At the r²SCAN ΔSCF on r²SCAN+rVV10 geometries level, a surface Hf atom (bonded to 7 O, and to F of the adsorbate; 1.9 Å below the adsorbate-free surface's top heavy atom) beside reacted ClF3 (split into ClF2 (on Hf) and F (on Hf)) on hydroxyl-covered monoclinic HfO2(-111) with OH densities of 2.3 nm⁻² (terminal) and 2.3 nm⁻² (bridging) (θ = 0.76 nm⁻²) (remark: its lab check passed, but had no case like this; its calibration, in a metal, may not carry over; other products may be lower; less sure for a transition metal in a compound) shows a Hf 4f7/2 core-electron binding energy (CEBE) from the adsorbate-free substrate's vacuum level on a scale anchored to one measured line of 21.94 eV.